First-principles data

harmonic transition-state theory on rev-vdW-DF2 predicts that the bond-breaking step CH₃OH* → CH₃O* + hydrogen adatom on molybdenum (321) with a preadsorbed N(CH₃)₂ density of 3.6 nm⁻² (supercell area of 1.11 nm²) (remark: this method missed its lab check on clean surfaces' barriers; any barrier to entering the layer is left out) has a log10 of the reaction probability per collision from the gas (300 °C, if the layer doesn't block it) of -2.0.
harmonic transition-state theory on r2SCAN+rVV10//rev-vdW-DF2 gives the reaction Ru(Me-amd)2(CO)2* → Ru(Me-amd)(CO)2* + Me-amd* on Ru(10-15) precovered with 10.6 B per nm² (1.69 nm² cell, Me-amd: N,N'-dimethylacetamidinate) (remark: the same calculation in rev-vdW-DF2 missed its lab check on clean surfaces' barriers; the surface itself rearranges; the search may have missed a lower arrangement of the layer; only an estimate, as no saddle converged; may be too fast, as any rise to the separated fragments isn't counted) a log10 of the reaction probability per collision from the gas (300 °C) of 0.0.